Calculated properties

crystal & space group & system & theory & density of states within about 0.4 eV of the Fermi level [states/eV per atom] \\
\hline
Sn$_{4}$Ge$_{7}$Si & No. 156 & - & PBEsol & 0.174 \\
Zr8Pt2AgAu & I4/mmm & -1.6% biaxial strain in the (100) plane & LDA & 0.671 \\